Calculated properties

## CaB2S4 in Cccm
DSH results
calculated E_gap: 3.83 eV